First-principles data

DFT (r2SCAN) predicts that the (0001) surface of Ta7Fe6 in R-3m (remark: on the Ta side of (0001), next to Ta) has an activation barrier Ea for H2O(ads) dissociation calculated with the r2SCAN functional of 0.30 eV, a dissociative chemisorption energy of H2O with fragments on neighbouring sites at the r²SCAN level of -2.49 eV and an ETS(H2O dissociation, r²SCAN) of -0.625 eV. r2SCAN (on a learned potential's structures, which DFT didn't relax again where its forces were small, with any size correction from that potential's own relaxations) gives Y3InO6 in R-3 a hydrogen interstitial migration energy for three-dimensional diffusion of 0.863 eV.